Task: estimate the rev-vdW-DF2 result for NH<sub>2</sub> on Ir(111) with 2.9 preadsorbed CH<sub>2</sub>CHCH<sub>2</sub> per nm² (supercell area of 1.03 nm²).
Answer: smallest bond length between N of the adsorbate and Ir of the surface 2.10 Å and N-H bond length of the adsorbed species 1.02 Å